{"compound": "hexagonal Mn₃Co", "space_group": "#194", "method": "r²SCAN", "remark": "doubtful: a missing or small moment may come from starting with too little spin, or none", "lowest optical phonon at the zone centre (negative if imaginary) [cm⁻¹]": 18.30}
{"compound": "tetragonal MoFe₂Si", "space_group": "#139", "method": "MACE-MPA-0 (machine-learned potential)", "volume [Å³/atom]": 12}
{"compound": "orthorhombic TaNbAsP", "space_group": "#25", "system": "-3% biaxial strain in the (001) plane, other dimensions held", "method": "SevenNet-l3i5 (machine-learned potential)", "lowest optical phonon at the zone centre (negative if imaginary) [cm⁻¹]": 60.48}
{"compound": "tetragonal Fe₂Co₃Pd", "space_group": "#99", "method": "GGA-PBEsol", "remark": "without LO-TO splitting", "highest zone-center phonon frequency [cm-1]": 283}